Computed values

Q: What does PET-OMAD-S (machine-learned potential) give for TiNb7N8 in Cmmm?
A: The K_0 is 307 GPa.